We ran r2SCANh on Mg2SrP2 in P-3m1 and found that its formation energy is -1.2 eV/atom.

We ran r2SCAN+rVV10 on CdSe2 in P-42_1m and found that its formation energy is -0.4 eV/atom.

We ran DFT-r2SCAN on GaTaHf2C2 in P-3m1 and found that its formation energy is -0.8 eV/atom.

We ran r2SCANh on K16N16O16ClF31 in P1 and found that its formation energy is -1.4 eV/atom.

When Cd2HgSe2S in Cmc2_1 is calculated with r2SCAN+rVV10, the formation energy is -0.6 eV/atom.

We ran DFT-r2SCAN on RbHf2Ti3C4O2 in P-3m1 and found that its formation energy is -1.6 eV/atom.

When Ge3Si9N16 in P-6 is calculated with DFT-r2SCAN, the formation energy is -1.0 eV/atom.

We ran r2SCAN+rVV10 on Zr3Ti3W4Se9S11 in P3 and found that its formation energy is -1.2 eV/atom.

When Be8Cu3Co in R3m is calculated with DFT-r2SCAN, the formation energy is -0.1 eV/atom.

When AuCrO2 in R-3m is calculated with r2SCAN+U, the formation energy is -1.6 eV/atom.

When Ac2SbAs in P63/mmc is calculated with r2SCAN+rVV10, the formation energy is -1.6 eV/atom.

When CuTi2O in P4/nmm is calculated with DFT-r2SCAN, the formation energy is -1.4 eV/atom.

When RbCuGaSb2O8 in P42/m is calculated with DFT-r2SCAN, the formation energy is -1.6 eV/atom.

When BiCsTe2 in C2/c is calculated with r2SCAN+rVV10, the formation energy is -0.6 eV/atom.

We ran DFT-HSE06 on GaBeSiN3 in P2_1 and found that its formation energy is -1.0 eV/atom.

When Au2Pt3Mg3B in C2/m is calculated with DFT-r2SCAN, the formation energy is -0.5 eV/atom.